- trigonal BaSiSnSrZn$_{2}$ (P3m1, #156): GGA-PBEsol frequency of the lowest Γ-point optical mode (negative values denote imaginary frequencies) 59.39 cm-1, ρ$_{ab}$ (phonon-limited, 300 K) 49.04 μΩ cm, phonon contribution to the c-axis resistivity at 300 K 393.4 μΩ cm, electron-phonon coupling strength λ 0.275, electronic mean free path ℓ at 300 K 7.447 nm
- cubic AlCu$_{2}$Pt (F$\bar{4}$3m, #216): r²SCAN frequency of the lowest Γ-point optical mode (negative values denote imaginary frequencies) 131.5 cm-1
- monoclinic AsP$_{2}$SeY$_{4}$ (P2/m, #10): PET-OMat-S (machine-learned potential) frequency of the lowest Γ-point optical mode (negative values denote imaginary frequencies) 98.26 cm-1
- tetragonal Ag$_{2}$CdGeS$_{4}$ (I$\bar{4}$, #82), biaxially strained by +2.25% in the (001) plane: MACE-MPA-0 (machine-learned potential) frequency of the lowest Γ-point optical mode (negative values denote imaginary frequencies) 33.17 cm-1
- trigonal IKO$_{6}$Pt (P312, #149), (11$\bar{2}$0)-plane biaxial strain: +1.5%, cell clamped out of plane: r²SCAN frequency of the lowest Γ-point optical mode (negative values denote imaginary frequencies) 96.26 cm-1, one-third of the trace of the high-frequency dielectric tensor 3.785, directionally averaged long-wavelength refractive index 1.945
- orthorhombic germanium(II) sulfide (Pnma, #62), [010]–[100] shear strain: +4.5%: LDA (remark: doubtful: it relaxed to a cell whose proportions differ from the given one's by over 8%) frequency of the lowest Γ-point optical mode (negative values denote imaginary frequencies) 51.05 cm-1
- orthorhombic ordered Hf$_{0.5}$Zr$_{0.5}$N (Pmma, #51): GGA-PBEsol frequency of the lowest Γ-point optical mode (negative values denote imaginary frequencies) 131.4 cm-1, electron-phonon coupling strength λ 0.352, electronic mean free path ℓ at 300 K 10.00 nm
- orthorhombic AlO$_{4}$W (Cmmm, #65), biaxially strained by +1% in the (001) plane: r²SCAN frequency of the lowest Γ-point optical mode (negative values denote imaginary frequencies) 170.9 cm-1
- triclinic Al$_{2}$AsPSe$_{6}$Te$_{2}$ (P1, #1): GGA-PBEsol frequency of the lowest Γ-point optical mode (negative values denote imaginary frequencies) 36.29 cm-1
- Rb₂LiTlI₄ (P2/m, No. 10): r²SCAN (remark: doubtful: two programs disagree under PBEsol) frequency of the lowest Γ-point optical mode (negative values denote imaginary frequencies) -102.9 cm-1
- tetragonal BaBi$_{4}$Cs$_{4}$Sr$_{3}$ (I$\bar{4}$2m, #121), biaxially strained by +1.6% in the (001) plane: GGA-PBEsol frequency of the lowest Γ-point optical mode (negative values denote imaginary frequencies) 22.54 cm-1
- Dy2O2Se (P-3m1): MACE-MPA-0 (machine-learned potential) frequency of the lowest Γ-point optical mode (negative values denote imaginary frequencies) 92.67 cm-1
- triclinic SeTe$_{2}$ (P1, #1), biaxially strained by +1% in the (001) plane: r²SCAN+D3(BJ) frequency of the lowest Γ-point optical mode (negative values denote imaginary frequencies) 45.51 cm-1
- cubic Ru$_{2}$SiZr (Fm$\bar{3}$m, #225), at a pressure of 3 GPa: GGA-PBEsol frequency of the lowest Γ-point optical mode (negative values denote imaginary frequencies) 225.6 cm-1, Tr(κ$_{L}$)/3 at 300 K 16.54 W/m-K, isotopically pure lattice thermal conductivity κ$_{pure}$ at 300 K, averaged over x, y and z 18.60 W/m-K
- Ru2PtPd (P4/mmm), on the lattice of Fe2PtPd: r²SCAN frequency of the lowest Γ-point optical mode (negative values denote imaginary frequencies) 108.5 cm-1
- monoclinic AgBa$_{2}$Cu$_{3}$O$_{4}$ (C2/m, #12), uniaxially strained by -1% along [010]: r²SCAN frequency of the lowest Γ-point optical mode (negative values denote imaginary frequencies) 24.26 cm-1, one-third of the trace of the high-frequency dielectric tensor 5.505, directionally averaged long-wavelength refractive index 2.346
- tetragonal Cu$_{5}$Ta (P4/mmm, #123): GGA-PBEsol frequency of the lowest Γ-point optical mode (negative values denote imaginary frequencies) 91.29 cm-1, ρ$_{ab}$ (phonon-limited, 300 K) 11.24 μΩ cm, phonon contribution to the c-axis resistivity at 300 K 21.68 μΩ cm, electron-phonon coupling strength λ 0.518, electronic mean free path ℓ at 300 K 7.566 nm
- C16 NiZr$_{2}$, uniaxially strained by +0.75% along [110]: PET-OMat-S (machine-learned potential) frequency of the lowest Γ-point optical mode (negative values denote imaginary frequencies) 101.9 cm-1
- rhombohedral F$_{6}$InZn (R$\bar{3}$, #148), [0001]–[1$\bar{1}$00] shear strain: +3.6%: HSE frequency of the lowest Γ-point optical mode (negative values denote imaginary frequencies) 38.27 cm-1
- trigonal Al$_{2}$GaN$_{6}$Sc$_{3}$ (P3m1, #156), keeping the In$_{3}$GaAl$_{2}$N$_{6}$ lattice: MACE-MPA-0 (machine-learned potential) frequency of the lowest Γ-point optical mode (negative values denote imaginary frequencies) 64.36 cm-1
- corundum V2O3 (R-3c), -1% biaxial strain in the (10-10) plane: MACE-MPA-0 (machine-learned potential) frequency of the lowest Γ-point optical mode (negative values denote imaginary frequencies) 162.6 cm-1
- trigonal As$_{2}$O$_{3}$ (diarsenic trioxide) (P31c, #159): r²SCAN frequency of the lowest Γ-point optical mode (negative values denote imaginary frequencies) 51.07 cm-1
- monoclinic ordered NiTe$_{0.25}$S$_{0.75}$ (Pm, #6), keeping the Be$_{4}$TeS$_{3}$ lattice: rVV10 frequency of the lowest Γ-point optical mode (negative values denote imaginary frequencies) 70.89 cm-1
- trigonal As$_{2}$Na$_{2}$Th (P$\bar{3}$m1, #164), biaxially strained by +1.2% in the (11$\bar{2}$0) plane: LC-ωPBE frequency of the lowest Γ-point optical mode (negative values denote imaginary frequencies) 99.99 cm-1
- rhombohedral CsNbCl$_{6}$ (caesium hexachloroniobate(V)) (R$\bar{3}$m, #166): PET-MAD-S 1.6 (machine-learned potential) frequency of the lowest Γ-point optical mode (negative values denote imaginary frequencies) -28.94 cm-1
- tetragonal As$_{4}$In$_{2}$MgSn (I$\bar{4}$2m, #121), at a pressure of 0.5 GPa: r²SCAN frequency of the lowest Γ-point optical mode (negative values denote imaginary frequencies) 59.74 cm-1
- Zn4SSe3 (P3m1), at 4.5 GPa: r²SCAN frequency of the lowest Γ-point optical mode (negative values denote imaginary frequencies) 42.16 cm-1
- cubic Cs$_{2}$O$_{6}$TeTi (Fm$\bar{3}$m, #225): MACE-MPA-0 (machine-learned potential) frequency of the lowest Γ-point optical mode (negative values denote imaginary frequencies) -235.3 cm-1
- orthorhombic ordered Mo$_{1.5}$W$_{0.5}$N (Pmm2, #25): r²SCAN frequency of the lowest Γ-point optical mode (negative values denote imaginary frequencies) 129.0 cm-1
- monoclinic AsLa$_{4}$PSb$_{2}$ (P2/m, #10): PET-OMat-S (machine-learned potential) frequency of the lowest Γ-point optical mode (negative values denote imaginary frequencies) 65.82 cm-1
- tetragonal Au$_{2}$InPd (I$\bar{4}$m2, #119): SevenNet-0 (machine-learned potential) frequency of the lowest Γ-point optical mode (negative values denote imaginary frequencies) 60.88 cm-1
- rhombohedral Ga$_{3}$InP$_{3}$Sb (R3m, #160), biaxially strained by +1% in the (0001) plane: r²SCAN frequency of the lowest Γ-point optical mode (negative values denote imaginary frequencies) 45.96 cm-1